RPBE predicts that Ga diffusion along the Σ5 (210)[001] symmetric tilt grain boundary in fcc Cu (remark: the same calculation in r2SCAN missed its lab check) has an activation energy for diffusion along [001] (including any defect formation energy) of 0.67 eV and an activation energy for diffusion along [1-20] (including any defect formation energy) of 0.69 eV.
r2SCAN gives S diffusion along the coincidence interface of Ir(111) with bcc Ta(110) (6:5 coincidence cell, rotation angle 19.5°, Ta strained by 0.8% and -1.3%) (remark: this method missed its lab check; an idealized interface; metastable, as the host can rebuild around the defect; the defect probably lies lower away from the interface) an activation energy for diffusion along [-101] (including any defect formation energy) of 0.54 eV and an activation energy for diffusion along [1-21] (including any defect formation energy) of 0.54 eV.